Within r²SCAN shifted to the HSE06 gap, CsBaAu3H6 in R3 is found to have a refractive index extrapolated to infinite wavelength of 2.00, an optical dielectric constant of 4.00, a refractive index at 589 nm of 2.12, a Δn (long-wavelength limit) of 0.104, a refractive-index anisotropy at 589 nm of 0.166 and an Abbe number of 11. Sc(NH<sub>3</sub>)<sub>2</sub>Br<sub>3</sub> in P-1, triclinic was studied in r²SCAN+rVV10 shifted to the HSE06 gap, where its refractive index extrapolated to infinite wavelength equals 1.80, its optical dielectric constant equals 3.22, its refractive index at 589 nm equals 1.84, its Δn (long-wavelength limit) equals 0.034, its refractive-index anisotropy at 589 nm equals 0.037 and its Abbe number equals 27. NaTlCuCl6 in C2 was studied in r²SCAN+rVV10 shifted to the HSE06 gap, where its refractive index extrapolated to infinite wavelength equals 1.85, its optical dielectric constant equals 3.42, its refractive index at 589 nm equals 1.90, its Δn (long-wavelength limit) equals 0.149, its refractive-index anisotropy at 589 nm equals 0.178 and its Abbe number equals 22. Within r²SCAN shifted to the HSE06 gap+SOC, BiICl2 in C2/m is found to have a refractive index extrapolated to infinite wavelength of 2.35, an optical dielectric constant of 5.53, a refractive index at 589 nm of 2.65, a Δn (long-wavelength limit) of 0.345, a refractive-index anisotropy at 589 nm of 0.579 and a direct-transition absorption onset at α = 1 × 10⁴ cm⁻¹ of 2.38 eV. K<sub>2</sub>CaVF<sub>6</sub> in Fm-3m, cubic was studied in r²SCAN+U shifted to the HSE06 gap, where its refractive index extrapolated to infinite wavelength equals 1.46, its optical dielectric constant equals 2.12, its refractive index at 589 nm equals 1.47, its Abbe number equals 75, its direct-transition absorption onset at α = 1 × 10⁴ cm⁻¹ equals 5.50 eV and its computed blueshift of the absorption onset from the bandgap equals 2.46 eV. LiCaCoF<sub>6</sub> in C2/c, monoclinic was studied in r²SCAN+U shifted to the HSE06 gap, where its refractive index extrapolated to infinite wavelength equals 1.51, its optical dielectric constant equals 2.27, its refractive index at 589 nm equals 1.52, its Δn (long-wavelength limit) equals 0.027, its refractive-index anisotropy at 589 nm equals 0.030 and its Abbe number equals 38. Within r²SCAN shifted to the HSE06 gap+SOC, BaPbF4 in P4/mmm is found to have a refractive index extrapolated to infinite wavelength of 1.67, an optical dielectric constant of 2.77, a refractive index at 589 nm of 1.69, a Δn (long-wavelength limit) of 0.005, a refractive-index anisotropy at 589 nm of 0.005 and an Abbe number of 43. Within r²SCAN+rVV10 shifted to the HSE06 gap, TlSeS in C2 is found to have a refractive index extrapolated to infinite wavelength of 3.13, an optical dielectric constant of 9.82, a refractive index at 589 nm of 4.04, a Δn (long-wavelength limit) of 0.393, a refractive-index anisotropy at 589 nm of 0.742 and a direct-transition absorption onset at α = 1 × 10⁴ cm⁻¹ of 1.81 eV. Within r²SCAN shifted to the HSE06 gap, BaNiUS<sub>4</sub> in P-1, triclinic is found to have a refractive index extrapolated to infinite wavelength of 3.00, an optical dielectric constant of 8.99, a refractive index at 589 nm of 3.01, a Δn (long-wavelength limit) of 0.877, a refractive-index anisotropy at 589 nm of 0.232 and a direct-transition absorption onset at α = 1 × 10⁴ cm⁻¹ of 1.66 eV. Rb<sub>2</sub>LiBiCl<sub>6</sub> in Fm-3m, cubic was studied in r²SCAN+rVV10 shifted to the HSE06 gap, where its refractive index extrapolated to infinite wavelength equals 1.83, its optical dielectric constant equals 3.37, its refractive index at 589 nm equals 1.88, its Abbe number equals 24, its direct-transition absorption onset at α = 1 × 10⁴ cm⁻¹ equals 4.97 eV and its computed blueshift of the absorption onset from the bandgap equals 0.43 eV. Within r²SCAN shifted to the HSE06 gap, Na<sub>3</sub>PuO<sub>4</sub>(O<sub>2</sub>) in P2<sub>1</sub>/c, monoclinic is found to have a refractive index extrapolated to infinite wavelength of 1.98, an optical dielectric constant of 3.90, a refractive index at 589 nm of 2.12, a Δn (long-wavelength limit) of 0.061, a refractive-index anisotropy at 589 nm of 0.189 and a direct-transition absorption onset at α = 1 × 10⁴ cm⁻¹ of 2.69 eV. Within r²SCAN+rVV10 shifted to the HSE06 gap, Rb<sub>4</sub>CeAc<sub>3</sub>S<sub>8</sub> in R-3m, rhombohedral is found to have a refractive index extrapolated to infinite wavelength of 1.93, an optical dielectric constant of 3.73, a refractive index at 589 nm of 1.97, a Δn (long-wavelength limit) of 0.072, a refractive-index anisotropy at 589 nm of 0.081 and an Abbe number of 31. Experimentally, KPO3 (amorphous) has a refractive index of 1.474 (at 546.1 nm). potassium Kurrol's salt (KPO<sub>3</sub>) was studied in r²SCAN shifted to the HSE06 gap, where its refractive index extrapolated to infinite wavelength equals 1.50, its optical dielectric constant equals 2.25, its refractive index at 589 nm equals 1.51, its Δn (long-wavelength limit) equals 0.029, its refractive-index anisotropy at 589 nm equals 0.030 and its Abbe number equals 82. K2PaSb2Se6 in C2/m was studied in r²SCAN+rVV10 shifted to the HSE06 gap, where its refractive index extrapolated to infinite wavelength equals 2.61, its optical dielectric constant equals 6.84, its refractive index at 589 nm equals 2.85, its Δn (long-wavelength limit) equals 0.357, its refractive-index anisotropy at 589 nm equals 0.502 and its direct-transition absorption onset at α = 1 × 10⁴ cm⁻¹ equals 2.25 eV. Within r²SCAN shifted to the HSE06 gap, BaSrZnN<sub>2</sub> in I4mm, tetragonal is found to have a refractive index extrapolated to infinite wavelength of 2.44, an optical dielectric constant of 5.94, a refractive index at 589 nm of 2.67, a Δn (long-wavelength limit) of 0.584, a refractive-index anisotropy at 589 nm of 0.734 and a direct-transition absorption onset at α = 1 × 10⁴ cm⁻¹ of 1.70 eV. Within r²SCAN+U shifted to the HSE06 gap, NiGeIrO6 in P-31c is found to have a refractive index extrapolated to infinite wavelength of 3.02, an optical dielectric constant of 9.12, a refractive index at 589 nm of 3.75, a Δn (long-wavelength limit) of 0.412, a refractive-index anisotropy at 589 nm of 0.771 and a direct-transition absorption onset at α = 1 × 10⁴ cm⁻¹ of 1.48 eV. C<sub>7</sub>H<sub>8</sub>Cl<sub>3</sub>N in P2<sub>1</sub>/c, monoclinic was studied in r²SCAN+rVV10 shifted to the HSE06 gap, where its refractive index extrapolated to infinite wavelength equals 1.79, its optical dielectric constant equals 3.19, its refractive index at 589 nm equals 1.83, its Δn (long-wavelength limit) equals 0.154, its refractive-index anisotropy at 589 nm equals 0.173 and its Abbe number equals 23. Within r²SCAN shifted to the HSE06 gap, NaMg<sub>2</sub>RhH<sub>8</sub> in P-3m1, trigonal is found to have a refractive index extrapolated to infinite wavelength of 1.93, an optical dielectric constant of 3.74, a refractive index at 589 nm of 2.00, a Δn (long-wavelength limit) of 0.085, a refractive-index anisotropy at 589 nm of 0.090 and an Abbe number of 20. Within r²SCAN shifted to the HSE06 gap, cubic perovskite AgMgF3 in Pm-3m is found to have a refractive index extrapolated to infinite wavelength of 1.57, an optical dielectric constant of 2.46, a refractive index at 589 nm of 1.58, an Abbe number of 61, a direct-transition absorption onset at α = 1 × 10⁴ cm⁻¹ of 5.19 eV and a computed blueshift of the absorption onset from the bandgap of 0.95 eV. Sr<sub>6</sub>La<sub>2</sub>Al<sub>5</sub>Ta<sub>3</sub>O<sub>24</sub> in R-3m, rhombohedral was studied in r²SCAN shifted to the HSE06 gap, where its refractive index extrapolated to infinite wavelength equals 1.99, its optical dielectric constant equals 3.96, its refractive index at 589 nm equals 2.03, its Δn (long-wavelength limit) equals 0.007, its refractive-index anisotropy at 589 nm equals 0.008 and its Abbe number equals 40. K2OsO2Br4 in I4/mmm was studied in r²SCAN+rVV10 shifted to the HSE06 gap, where its refractive index extrapolated to infinite wavelength equals 2.01, its optical dielectric constant equals 4.04, its refractive index at 589 nm equals 2.10, its Δn (long-wavelength limit) equals 0.106, its refractive-index anisotropy at 589 nm equals 0.129 and its Abbe number equals 14. Na<sub>2</sub>ScInSe<sub>4</sub> in P2/m, monoclinic was studied in r²SCAN shifted to the HSE06 gap, where its refractive index extrapolated to infinite wavelength equals 2.58, its optical dielectric constant equals 6.65, its refractive index at 589 nm equals 2.92, its Δn (long-wavelength limit) equals 0.232, its refractive-index anisotropy at 589 nm equals 0.456 and its direct-transition absorption onset at α = 1 × 10⁴ cm⁻¹ equals 1.82 eV. Within r²SCAN+rVV10 shifted to the HSE06 gap, K2Y2NpS6 in C2/m is found to have a refractive index extrapolated to infinite wavelength of 2.09, an optical dielectric constant of 4.36, a refractive index at 589 nm of 2.17, a Δn (long-wavelength limit) of 0.153, a refractive-index anisotropy at 589 nm of 0.185 and an Abbe number of 18. Within r²SCAN+rVV10 shifted to the HSE06 gap, C<sub>15</sub>H<sub>15</sub>ClCuN<sub>3</sub> in Cmc2<sub>1</sub>, orthorhombic is found to have a refractive index extrapolated to infinite wavelength of 1.74, an optical dielectric constant of 3.03, a refractive index at 589 nm of 1.81, a Δn (long-wavelength limit) of 0.045, a refractive-index anisotropy at 589 nm of 0.022 and an Abbe number of 12. C<sub>7</sub>H<sub>5</sub>MnNO<sub>5</sub> in P2<sub>1</sub>/c, monoclinic was studied in r²SCAN+rVV10 shifted to the HSE06 gap, where its refractive index extrapolated to infinite wavelength equals 1.76, its optical dielectric constant equals 3.09, its refractive index at 589 nm equals 1.80, its Δn (long-wavelength limit) equals 0.231, its refractive-index anisotropy at 589 nm equals 0.257 and its Abbe number equals 22. Sr<sub>2</sub>GdPaO<sub>6</sub> in Fm-3m, cubic was studied in r²SCAN shifted to the HSE06 gap, where its refractive index extrapolated to infinite wavelength equals 1.93, its optical dielectric constant equals 3.74, its refractive index at 589 nm equals 1.97, its Abbe number equals 36, its direct-transition absorption onset at α = 1 × 10⁴ cm⁻¹ equals 5.32 eV and its computed blueshift of the absorption onset from the bandgap equals 0.93 eV. La<sub>4</sub>Al<sub>6</sub>O<sub>15</sub> in C2/c, monoclinic was studied in r²SCAN shifted to the HSE06 gap, where its refractive index extrapolated to infinite wavelength equals 1.80, its optical dielectric constant equals 3.23, its refractive index at 589 nm equals 1.82, its Δn (long-wavelength limit) equals 0.016, its refractive-index anisotropy at 589 nm equals 0.016 and its Abbe number equals 49. Within r²SCAN shifted to the HSE06 gap, elpasolite Cs<sub>2</sub>NaScF<sub>6</sub> in Fm-3m, cubic is found to have a refractive index extrapolated to infinite wavelength of 1.50, an optical dielectric constant of 2.26, a refractive index at 589 nm of 1.51, an Abbe number of 90, a direct-transition absorption onset at α = 1 × 10⁴ cm⁻¹ of 9.46 eV and a computed blueshift of the absorption onset from the bandgap of 0.02 eV. Within r²SCAN shifted to the HSE06 gap, Ba<sub>2</sub>Zr<sub>7</sub>O<sub>16</sub> in R-3, rhombohedral is found to have a refractive index extrapolated to infinite wavelength of 2.06, an optical dielectric constant of 4.26, a refractive index at 589 nm of 2.10, a Δn (long-wavelength limit) of 0.057, a refractive-index anisotropy at 589 nm of 0.062 and an Abbe number of 39. KPb<sub>2</sub>LaCl<sub>8</sub> in Pmmm, orthorhombic was studied in r²SCAN shifted to the HSE06 gap+SOC, where its refractive index extrapolated to infinite wavelength equals 1.96, its optical dielectric constant equals 3.84, its refractive index at 589 nm equals 2.02, its Δn (long-wavelength limit) equals 0.015, its refractive-index anisotropy at 589 nm equals 0.017 and its Abbe number equals 20. LiFeAlF6 in P42nm was studied in r²SCAN+U shifted to the HSE06 gap, where its refractive index extrapolated to infinite wavelength equals 1.44, its optical dielectric constant equals 2.08, its refractive index at 589 nm equals 1.45, its Δn (long-wavelength limit) equals 0.014, its refractive-index anisotropy at 589 nm equals 0.015 and its Abbe number equals 98. La<sub>2</sub>Mo<sub>2</sub>O<sub>7</sub> in I4<sub>1</sub>/a, tetragonal was studied in r²SCAN+U shifted to the HSE06 gap, where its refractive index extrapolated to infinite wavelength equals 2.44, its optical dielectric constant equals 5.97, its refractive index at 589 nm equals 2.32, its Δn (long-wavelength limit) equals 0.008, its refractive-index anisotropy at 589 nm equals 0.112 and its direct-transition absorption onset at α = 1 × 10⁴ cm⁻¹ equals 1.35 eV.